First-principles data

At the r2SCAN meta-GGA level, an In atom (neighbours O at 2.09, 2.11, 2.30 and 2.37 Å; nearest metal Zn at 3.02 Å; 1.94 Å from the defect) with the most spin in its sphere at an O vacancy holding one H (charge 0; as H on metal; the missing O was bonded to 2 In and 2 Zn; nearest metals In at 1.9 Å, Zn at 2.0 Å, Zn at 2.2 Å, In at 2.7 Å and Zn at 3.5 Å) in non-crystalline In–Ga–Zn oxide with [In]:[Ga]:[Zn] = 1:1:2 (remark: a learned potential made the glass; this form is never the stable one in HSE06) shows a s-channel spin population in the atom's projector augmented-wave sphere of 0.185 electrons, an α minus β p-electron population in the atom's PAW sphere of 0.113 electrons and a d-projected spin population within the atomic PAW sphere of -0.003 electrons.